Simulation summary

Cd(SH)I [Pmn21] by r²SCAN+rVV10 → shortest H–S bond length 1.35 Å, shortest Cd–S bond length 2.66 Å, shortest H–I bond length 2.78 Å
Ti5Ga2As [Amm2] by DFT (r2SCAN) → optical dielectric constant (real part, 633 nm) -0.79, imaginary dielectric function ε_2(633 nm) 21
PdS2O6F2 [P-3, trigonal] by r²SCAN+rVV10 shifted to the HSE06 gap → ordinary refractive index at 589 nm 1.69, refractive index n_c at 589 nm 1.60
CrCo5 [Amm2] by DFT (r2SCAN) → magnetization 1.02 T, degree of spin polarisation at the Fermi energy -43 %
TaVO5 [P4/n] by r²SCAN+SOC → r²SCAN energy gap with spin-orbit interaction 2.30 eV
Sc3P2Se [I4/mmm] by DFT (r2SCAN) → formation energy from the elements -1.79 eV/atom
HfTi [Cmcm, orthorhombic] by DFT (r2SCAN) → Hf 5d electron count per atom (filled states) 3.1, occupied Hf 5d band centre relative to E_F -1.70 eV, Ti 3d electron count per atom (filled states) 2.9, occupied Ti 3d band centre relative to E_F -1.32 eV
Bi2MnF8 [C2/m, monoclinic] by r²SCAN+U → B/G ratio 3.56, longitudinal sound velocity 4.29 km/s, sound velocity v_T (shear mode) 1.94 km/s, v_m 2.19 km/s, Debye characteristic temperature 283 K, minimum lattice contribution to the thermal conductivity 0.86 W/(m K)